Calculated properties

Q: What does r2SCAN give for orthorhombic LaCo2Ga5 (space group Immm)?
A: The average Bader volume of La is 22.4 Å3, the average Bader volume of Co is 14.7 Å3 and the average Bader volume of Ga is 16.5 Å3.

Q: What does r2SCAN give for tetragonal Hf5MnZn4 (space group P4/mmm)?
A: The ε″ (interband, 3 eV) is 18 and the ε″ (interband, 5 eV) is 9.1.

Q: What does r²SCAN+rVV10 give for monoclinic In(O2)F4 (space group C2/m)?
A: The In 5s orbital occupancy per atom is 0.4, the band center ε_5s − E_VBM of occupied In states is -4.50 eV, the In 5p orbital occupancy per atom is 0.5, the band center ε_5p − E_VBM of occupied In states is -2.99 eV, the O 2p orbital occupancy per atom is 3.4 and the band center ε_2p − E_VBM of occupied O states is -6.74 eV.

Task: estimate the r2SCAN result for tetragonal SrZnSn3 (space group I4mm).
Answer: ε″ (interband, 3 eV) 19 and ε″ (interband, 5 eV) 4.3

Task: estimate the r2SCAN result for Ti2PtSi2 (space group P4/mbm) (remark: metallic, and in good metals electrons carry most of the heat).
Answer: bulk-to-shear modulus ratio 1.76, P-wave velocity VP 6.38 km s⁻¹, shear sound velocity 3.63 km s⁻¹, mean sound speed 4.03 km s⁻¹, Debye temperature θD 490 K and glass limit of κ_lat 1.3 W/(m K)

Task: estimate the r2SCAN result for MgZr9In2 (space group P4/mmm).
Answer: shear modulus of elasticity 50.6 GPa, E-modulus 129 GPa, Poisson ratio (ν) 0.27, theoretical density 6.66 g cm⁻³, bulk modulus B 93.3 GPa and AU 0.60

Q: What does r²SCAN+U give for rhombohedral Sr3CaCoO6 (space group R-3c)?
A: The mean atomic volume is 14 Å³ per atom.

Task: estimate the r2SCAN result for orthorhombic YPdAu2 (space group Fmmm).
Answer: maximum ρλ over the transport axes 17.7 ×10⁻¹⁶ Ω m²

Task: estimate the r2SCAN result for monoclinic Tl2SrF8 (space group C2/m).
Answer: average net Bader charge per Tl atom 1.99 e, average net Bader charge per Sr atom 1.76 e and average net Bader charge per F atom -0.72 e

Q: What does r2SCAN give for orthorhombic InSbS4 (space group Imma)?
A: The S 3p orbital occupancy per atom is 4.5 and the band center ε_3p − E_VBM of occupied S states is -2.24 eV.

Task: estimate the r²SCAN+rVV10 result for monoclinic Ca2AgScTe4 (space group P2/m).
Answer: valence-band separation Ev1 − Ev2 0.28 eV

Q: What does r2SCAN give for tetragonal Pr6Fe13Ag (space group I4/mcm)?
A: The average net Bader charge per Pr atom is 0.97 e, the average net Bader charge per Fe atom is -0.32 e and the average net Bader charge per Ag atom is -1.68 e.